crystal, space group, method, remark, result
orthorhombic Nb-Mo-Rh compound Nb6Mo5Rh, Immm, PET-OMat-S (machine-learned potential), -, GH 74.33 GPa; Young's modulus (Voigt–Reuss–Hill average) 199.7 GPa; ν (Hill average) 0.344; polycrystalline P-wave velocity 5.768 km/s; S-wave velocity of the polycrystalline material 2.815 km/s; θD from the mean sound velocity 367.5 K
tetragonal lithium copper gallium selenide LiCuGa2Se4, I-42m, PET-MAD-S 1.6 (machine-learned potential), -, GH 24.40 GPa; Young's modulus (Voigt–Reuss–Hill average) 63.27 GPa; C11 71.81 GPa; C12 44.17 GPa; C13 40.10 GPa; C33 73.93 GPa
monoclinic Bi4SeS3Cl4, Pm, PET-OMat-S+D3(BJ) (machine-learned potential), -, GH 9.22 GPa; Young's modulus (Voigt–Reuss–Hill average) 24.64 GPa; highest phonon frequency at q = 0 for the cell used in the calculation 291.6 cm^-1; ν (Hill average) 0.336
rhombohedral Y-Ni-Ga compound YNi2Ga, R-3m, MACE-MPA-0 (machine-learned potential), -, GH 41.64 GPa; Young's modulus (Voigt–Reuss–Hill average) 109.0 GPa; C11 179.1 GPa; C12 76.94 GPa; C13 63.24 GPa; C33 115.5 GPa
Ga2SSe2, Cm, PET-MAD-S 1.6 (machine-learned potential), -, GH 21.98 GPa; Young's modulus (Voigt–Reuss–Hill average) 53.97 GPa; ν (Hill average) 0.228; polycrystalline P-wave velocity 3.721 km/s; S-wave velocity of the polycrystalline material 2.209 km/s; θD from the mean sound velocity 251.5 K
Hg2ZnSTe2, I-4m2, PET-OMAD-S+D3(BJ) (machine-learned potential), -, GH 14.74 GPa; Young's modulus (Voigt–Reuss–Hill average) 40.52 GPa; C11 83.10 GPa; C12 31.72 GPa; C13 47.74 GPa; C33 64.28 GPa
orthorhombic FeCuSb2Te2, Pmc2_1, PET-OMat-S (machine-learned potential), not the ground state, "GH 11.27 GPa; Young's modulus (Voigt–Reuss–Hill average) 31.13 GPa; highest phonon frequency at q = 0 for the cell used in the calculation 210.2 cm^-1; E_mix (ref. CuSbTe and FeSbTe, both Pnma) 5.426 meV atom⁻¹; ν (Hill average) 0.382; polycrystalline P-wave velocity 3.188 km/s"
Rb2Al2Se3S, P1, PET-MAD-S 1.6 (machine-learned potential), -, GH 8.78 GPa; Young's modulus (Voigt–Reuss–Hill average) 22.38 GPa; ν (Hill average) 0.274; polycrystalline P-wave velocity 2.928 km/s; S-wave velocity of the polycrystalline material 1.633 km/s; θD from the mean sound velocity 172.1 K
orthorhombic Ca-Pd-In compound CaPd6In6, Immm, PET-MAD-S 1.6 (machine-learned potential), -, GH 40.99 GPa; Young's modulus (Voigt–Reuss–Hill average) 107.0 GPa; ν (Hill average) 0.305
double perovskite Sr2InReO6, -, MACE-MPA-0 (machine-learned potential), -, GH 54.09 GPa; Young's modulus (Voigt–Reuss–Hill average) 142.5 GPa; ν (Hill average) 0.317; polycrystalline P-wave velocity 5.396 km/s; S-wave velocity of the polycrystalline material 2.791 km/s; θD from the mean sound velocity 388.9 K
monoclinic Mg4WTe3O16, C2, PET-OMat-S+D3(BJ) (machine-learned potential), -, "GH 75.81 GPa; Young's modulus (Voigt–Reuss–Hill average) 191.4 GPa; highest phonon frequency at q = 0 for the cell used in the calculation 869.7 cm^-1; E_mix (ref. MgWO4 and MgTeO4, both P2/c) -0.915 meV atom⁻¹; ν (Hill average) 0.262; polycrystalline P-wave velocity 6.429 km/s"
monoclinic Hf2Zr2S5O, Cm, MACE-MPA-0 (machine-learned potential), -, GH 43.12 GPa; Young's modulus (Voigt–Reuss–Hill average) 108.2 GPa; highest phonon frequency at q = 0 for the cell used in the calculation 363.4 cm^-1; ν (Hill average) 0.255; polycrystalline P-wave velocity 4.556 km/s; S-wave velocity of the polycrystalline material 2.613 km/s
tetragonal Ba-Ca-Zn compound BaCaZn, P4/nmm, PET-OMAD-S (machine-learned potential), -, GH 12.19 GPa; Young's modulus (Voigt–Reuss–Hill average) 29.91 GPa; C11 38.74 GPa; C12 8.39 GPa; C13 11.51 GPa; C33 25.83 GPa
monoclinic AgTeSe4, P2/c, PET-OMAD-S (machine-learned potential), doubtful: it relaxed to a cell whose proportions differ from the given one's by over 8%, GH 9.74 GPa; Young's modulus (Voigt–Reuss–Hill average) 27.06 GPa; ν (Hill average) 0.389; polycrystalline P-wave velocity 3.047 km/s; S-wave velocity of the polycrystalline material 1.299 km/s; θD from the mean sound velocity 146.8 K
tetragonal Zr-Ti-Ir compound Zr5Ti4Ir4, I4/m, PET-OMat-S (machine-learned potential), -, GH 33.93 GPa; Young's modulus (Voigt–Reuss–Hill average) 94.37 GPa; C11 174.9 GPa; C12 142.4 GPa; C13 118.2 GPa; C33 187.8 GPa
tetragonal Ti-Zn-Al compound Ti5Zn4Al, P4/mmm, PET-OMat-S (machine-learned potential), -, GH 45.97 GPa; Young's modulus (Voigt–Reuss–Hill average) 120.2 GPa; C11 131.4 GPa; C12 90.14 GPa; C13 88.23 GPa; C33 137.7 GPa
triclinic CuAgAl2S3Te, P1, PET-MAD-S 1.6 (machine-learned potential), -, "GH 24.92 GPa; Young's modulus (Voigt–Reuss–Hill average) 66.08 GPa; highest phonon frequency at q = 0 for the cell used in the calculation 420.5 cm^-1; E_mix (ref. Cu2Al2S3Te and Ag2Al2S3Te, both C2) 10.29 meV atom⁻¹; ν (Hill average) 0.326; polycrystalline P-wave velocity 4.747 km/s"
Hf4SeSTe6, P3m1, rev-vdW-DF2, -, "GH 19.73 GPa; Young's modulus (Voigt–Reuss–Hill average) 47.35 GPa; E_mix (ref. Hf2SeTe3 and Hf2STe3, both P-3m1) -0.551 meV atom⁻¹; ν (Hill average) 0.200"
Ba3Ag2Sn2, C2/m, MACE-MPA-0 (machine-learned potential), -, GH 14.27 GPa; Young's modulus (Voigt–Reuss–Hill average) 35.95 GPa; ν (Hill average) 0.260; polycrystalline P-wave velocity 2.798 km/s; S-wave velocity of the polycrystalline material 1.594 km/s; θD from the mean sound velocity 159.0 K
trigonal BaSrS2O8, P-3m1, SevenNet-l3i5+D3(BJ) (machine-learned potential), -, GH 18.75 GPa; Young's modulus (Voigt–Reuss–Hill average) 50.03 GPa; C11 77.86 GPa; C12 40.56 GPa; C13 35.53 GPa; C33 73.64 GPa
tetragonal Mn4Fe2Pt2PdNi, I4mm, PET-OMat-S (machine-learned potential), -, GH 49.51 GPa; Young's modulus (Voigt–Reuss–Hill average) 131.7 GPa; highest phonon frequency at q = 0 for the cell used in the calculation 275.5 cm^-1; ν (Hill average) 0.330; polycrystalline P-wave velocity 4.261 km/s; S-wave velocity of the polycrystalline material 2.145 km/s
orthorhombic hafnium tin oxide HfSnO4, Cmmm, HSE06 hybrid DFT, -, GH 105.4 GPa; Young's modulus (Voigt–Reuss–Hill average) 272.4 GPa; ν (Hill average) 0.292; polycrystalline P-wave velocity 6.652 km/s; S-wave velocity of the polycrystalline material 3.605 km/s; θD from the mean sound velocity 518.5 K
tetragonal Mg-Hf-Pt-Bi compound MgHfPt2Bi2, I-42d, PET-OMat-S (machine-learned potential), -, GH 39.27 GPa; Young's modulus (Voigt–Reuss–Hill average) 103.2 GPa; C11 139.6 GPa; C12 68.75 GPa; C13 67.55 GPa; C33 144.3 GPa
cubic palladium thallium chloride PdTl2Cl6, Fm-3m, DFT (PBEsol), -, GH 9.04 GPa; Young's modulus (Voigt–Reuss–Hill average) 23.59 GPa; C11 29.03 GPa; C12 15.71 GPa; C44 11.09 GPa
orthorhombic manganese chromium tantalum oxide MnCr2TaO8, Cmmm, PET-OMat-S (machine-learned potential), not the ground state, GH 76.20 GPa; Young's modulus (Voigt–Reuss–Hill average) 200.4 GPa; ν (Hill average) 0.315; polycrystalline P-wave velocity 6.817 km/s; S-wave velocity of the polycrystalline material 3.541 km/s; θD from the mean sound velocity 536.2 K
V4W4Sn, Imm2, PET-OMAD-S (machine-learned potential), -, "GH 74.22 GPa; Young's modulus (Voigt–Reuss–Hill average) 199.3 GPa; highest phonon frequency at q = 0 for the cell used in the calculation 320.9 cm^-1; E_mix (ref. V8Sn and W8Sn, both I4/mmm) -55.74 meV atom⁻¹; ν (Hill average) 0.343; polycrystalline P-wave velocity 4.878 km/s"
hexagonal Ti3Pt3Ge2Si, P-62m, PET-OMat-S (machine-learned potential), -, GH 56.41 GPa; Young's modulus (Voigt–Reuss–Hill average) 152.5 GPa; C11 244.6 GPa; C12 142.5 GPa; C13 143.6 GPa; C33 202.1 GPa
orthorhombic Zn6Te5Se, I222, SevenNet-l3i5 (machine-learned potential), -, "GH 20.81 GPa; Young's modulus (Voigt–Reuss–Hill average) 55.11 GPa; highest phonon frequency at q = 0 for the cell used in the calculation 194.1 cm^-1; E_mix (ref. ZnTe and ZnSe, both P6422) 4.897 meV atom⁻¹; ν (Hill average) 0.324; polycrystalline P-wave velocity 3.666 km/s"
LaYO2Te, I4mm, r2SCAN meta-GGA, -, GH 33.15 GPa; Young's modulus (Voigt–Reuss–Hill average) 87.14 GPa; C11 172.3 GPa; C12 41.67 GPa; C13 41.30 GPa; C33 120.4 GPa
CsAgRuBr5Cl, P1, PET-OMat-S (machine-learned potential), -, "GH 3.28 GPa; Young's modulus (Voigt–Reuss–Hill average) 8.90 GPa; highest phonon frequency at q = 0 for the cell used in the calculation 281.1 cm^-1; E_mix (ref. CsAgRuCl6 and CsAgRuBr6, both P312) -0.859 meV atom⁻¹; ν (Hill average) 0.355; polycrystalline P-wave velocity 1.966 km/s"
Ba3In2Sn3, Cmcm, PET-MAD-S 1.6 (machine-learned potential), -, GH 16.29 GPa; Young's modulus (Voigt–Reuss–Hill average) 41.61 GPa; ν (Hill average) 0.277
Pd3Au4Cu, C2/m, EAM (force field), -, GH 38.59 GPa; Young's modulus (Voigt–Reuss–Hill average) 107.6 GPa; ν (Hill average) 0.394; polycrystalline P-wave velocity 3.758 km/s; S-wave velocity of the polycrystalline material 1.569 km/s; θD from the mean sound velocity 211.9 K